Computed values

Calculations on NbZrPb₂O₆ (space group P4/mmm, tetragonal) with MACE-MPA-0 (machine-learned potential) (remark: without LO-TO splitting) yield a highest zone-center phonon of 615 cm⁻¹.